Computed values

Q: What does WC give for Ba4PbSeI2 (P2/m) (-4.5% biaxial strain in the (001) plane)?
A: The strain energy is 18.46 meV/atom and the average in-plane stress (σxx + σyy)/2 (tensile > 0) is -1.666 GPa.

Q: What does vdW-DF2 give for orthorhombic antiperovskite Ca3SiO (Pnma) (-0.75% uniaxial strain along [100])?
A: The strain energy is 0.404 meV/atom and the uniaxial normal stress (compression negative) is -0.742 GPa.

Q: What does Stillinger-Weber (force field) give for Cd2SSe (P3m1) (+1.12% shear strain between [11-20] and [1-100])?
A: The strain energy is 0.374 meV/atom and the shearing stress is 0.407 GPa.

Q: What does SevenNet-0 (machine-learned potential) give for CaZn7O12 (Im-3) (+3% biaxial strain in the (001) plane, other dimensions held)?
A: The strain energy is 14.03 meV/atom and the average in-plane stress (σxx + σyy)/2 (tensile > 0) is 6.325 GPa.